Computed values

PBE run on WZrN₂ (P3̄m1) finished: near-Fermi-level density of states (DOS, window half-width ≈ 0.2 eV) = 0.284 states/eV per atom, Fermi-surface average of v_F = 3.946 10⁵ m/s
revPBE run on Ga2NAs (P3m1), +2.4% biaxial strain in the (0001) plane finished: near-Fermi-level density of states (DOS, window half-width ≈ 0.2 eV) = 0.133 states/eV per atom
PBE+D3 run on Cu₃Sr₂O₅ (Immm) finished: near-Fermi-level density of states (DOS, window half-width ≈ 0.2 eV) = 0.392 states/eV per atom
r2SCAN+rVV10 run on Ge₂SbGaTe₅ (P3m1), -3% equibiaxial strain in (0001) finished: near-Fermi-level density of states (DOS, window half-width ≈ 0.2 eV) = 0.328 states/eV per atom
PBE run on Ag₃Pt (Pm3̄m), +1.5% equibiaxial strain in (001) finished: near-Fermi-level density of states (DOS, window half-width ≈ 0.2 eV) = 0.321 states/eV per atom, Fermi-surface average of v_F = 8.809 10⁵ m/s
LDA run on MnFeGe (P63/mmc), +1% biaxial strain in the (0001) plane, other dimensions held finished: near-Fermi-level density of states (DOS, window half-width ≈ 0.2 eV) = 0.808 states/eV per atom, spin polarisation in the vicinity of the Fermi level = 3.92 %, maximum atom-resolved spin moment = 2.053 μB, E_strain = 4.130 meV/atom, ⟨σ_∥⟩ (tension positive) = 5.821 GPa
revPBE run on NbHf₄N₅ (I4/mmm), +2.4% equibiaxial strain in (100) (remark: doubtful) finished: near-Fermi-level density of states (DOS, window half-width ≈ 0.2 eV) = 0.337 states/eV per atom
rSCAN run on SnZnTe2 (R-3m) finished: near-Fermi-level density of states (DOS, window half-width ≈ 0.2 eV) = 0.285 states/eV per atom, Fermi-surface average of v_F = 7.560 10⁵ m/s